First-principles data

compound & space group & method & result \\
\hline
Mo$_3$N$_4$ & Pbcn & r2SCAN meta-GGA & energy advantage of parallel spin alignment over the best alternative arrangement -98 meV per magnetic atom \\
HfFeGaH(102) & P4/nmm & GGA-PBEsol & surface energy 1.70 J m⁻² \\
Ac$_2$Mn$_3$O$_9$ & I23 & r2SCAN meta-GGA & formation energy -2.71 eV per atom \\
AlMoO$_4$ & Cmmm & r2SCAN meta-GGA & formation energy -2.57 eV per atom \\
GeSi2Te5 & Pc & r²SCAN+rVV10 & formation energy -0.05 eV per atom \\
Fe$_3$Rh & Fm$\bar{3}$m & r2SCAN meta-GGA & shear modulus μ 87 GPa; E 229 GPa \\
Cu$_3$Ga$_2$Sb$_3$ & P3 & r²SCAN+rVV10 & calculated density 6.63 g cm⁻³; formation energy with respect to competing phases 31 meV atom⁻¹; cohesive energy (E$_{coh}$) 3.43 eV per atom; N(E$_F$) 0.20 per eV per atom \\
PdHg$_2$ & P4/mmm & r²SCAN+rVV10 & net spin moment 0.00 μB/atom \\